Computed values

## wurtzite BeO in P63mc, Ir on Be's site
HSE06 results
shortest Ir–O separation, defect charge 0: 2.02 Å
off-centre displacement of the Ir atom at charge 0: 0.01 Å
shortest Ir–O separation, defect charge -1: 1.96 Å
off-centre displacement of the Ir atom at charge -1: 0.32 Å
shortest Ir–O separation, defect charge -2: 1.96 Å
off-centre displacement of the Ir atom at charge -2: 0.64 Å

## Aurivillius-phase strontium bismuth tantalate in Cmc21, Ir replacing Sr
HSE06 results
shortest Ir–O separation, defect charge +3: 1.90 Å
off-centre displacement of the Ir atom at charge +3: 1.06 Å
shortest Ir–O separation, defect charge +2: 1.93 Å
off-centre displacement of the Ir atom at charge +2: 0.82 Å
shortest Ir–O separation, defect charge +1: 1.93 Å
off-centre displacement of the Ir atom at charge +1: 1.11 Å